Computed values

[DFT (r2SCAN)] InGaZnO₄ (amorphous), In atom (bonded to 4 O and 1 H; to 5 O without the defect; 2.41 Å from the defect) at an O vacancy holding one H (charge +1; as H on metal; the missing O was bonded to 1 In, 1 Ga and 1 Zn; nearest metals Ga at 1.8 Å, Zn at 2.1 Å, In at 2.4 Å, Zn at 3.0 Å and Ga at 3.5 Å) (remark: such values missed their lab check, which had only other elements; a learned potential made the glass; includes a lasting rearrangement of the glass): ¹¹⁵In quadrupole coupling C_Q (eQV_zz/h) = -342 MHz, asymmetry ηQ of the quadrupole coupling tensor = 0.57